According to CCSD(T)//ωB97X-D3(BJ), the gas-phase dissociation B(OMe)3 → B(OMe)2 + OCH3 (remark: not checked against measurements) has a bond dissociation energy at 0 K of 5.83 eV.
At the PBE0-D3(BJ)//ωB97X-D3(BJ) level, Ta(CF3)Cl4(g) dissociating to TaCl4(g) and CF3(g) (remark: not checked against measurements) shows a bond dissociation energy at 0 K of 2.00 eV.
According to CCSD(T)//ωB97X-D3(BJ), the gas-phase dissociation CrOBr3 → CrBr3 + O (remark: not checked against measurements; some of this molecule's thresholds have a large triples correction) has a bond dissociation energy at 0 K of 4.53 eV.
According to r2SCAN-D4//ωB97X-D3(BJ), WCl5(NH2)(g) dissociating to WCl5(g) and NH2(g) (remark: not checked against measurements) has a bond dissociation energy at 0 K of 2.39 eV.
At the PBE0-D3(BJ)//ωB97X-D3(BJ) level, cleavage of the (CH3)2CHNHC(CH3)2–H bond in gas-phase HNiPr2 (parent molecule: diisopropylamine) (remark: not checked against measurements) shows a bond dissociation energy at 0 K of 3.57 eV.
At the B2GP-PLYP-D3(BJ)//ωB97X-D3(BJ) level, the gas-phase dissociation Ru(CO)3(thf) → Ru(CO)2(thf) + CO (thf: tetrahydrofuran) (remark: not checked against measurements) shows a bond dissociation energy at 0 K of 1.65 eV.
According to r2SCAN-D4//ωB97X-D3(BJ), the gas-phase dissociation GeMe(OH) → GeMe + OH (remark: not checked against measurements) has a bond dissociation energy at 0 K of 4.33 eV.
According to B2GP-PLYP-D3(BJ)//ωB97X-D3(BJ), the gas-phase dissociation CoCp(PH3) → CoCp + PH3 (remark: not checked against measurements) has a bond dissociation energy at 0 K of 1.71 eV.
At the ωB97M-V//ωB97X-D3(BJ) level, the gas-phase dissociation AsHPh → AsH + Ph (remark: not checked against measurements) shows a bond dissociation energy at 0 K of 3.10 eV.
At the PBE0-D3(BJ)//ωB97X-D3(BJ) level, Ru(CO)2(NH3)(g) dissociating to Ru(CO)2(g) and NH3(g) (remark: not checked against measurements) shows a bond dissociation energy at 0 K of 1.42 eV.
According to r2SCAN-D4//ωB97X-D3(BJ), cleavage of the SiHF–Br bond in gas-phase SiHFBr (remark: not checked against measurements) has a bond dissociation energy at 0 K of 3.07 eV.
At the PBE0-D3(BJ)//ωB97X-D3(BJ) level, the gas-phase dissociation Si(NEt2)(OMe)2 → Si(OMe)2 + NEt2 (remark: not checked against measurements) shows a bond dissociation energy at 0 K of 1.93 eV.
At the r2SCAN-D4//ωB97X-D3(BJ) level, cleavage of the SnClBr–Cl bond in gas-phase SnCl2Br (remark: not checked against measurements) shows a bond dissociation energy at 0 K of 2.06 eV.
At the r2SCAN-D4//ωB97X-D3(BJ) level, the gas-phase dissociation HfCl3(OiPr) → HfCl2(OiPr) + Cl (remark: not checked against measurements) shows a bond dissociation energy at 0 K of 5.30 eV.
At the ωB97M-V//ωB97X-D3(BJ) level, the gas-phase dissociation TiEtCl → TiCl + C2H5 (remark: not checked against measurements) shows a bond dissociation energy at 0 K of 2.54 eV.
According to ωB97M-V//ωB97X-D3(BJ), the gas-phase dissociation TiF(NMe2) → Ti(NMe2) + F (remark: not checked against measurements; a ground state's spin is unsure) has a bond dissociation energy at 0 K of 6.50 eV.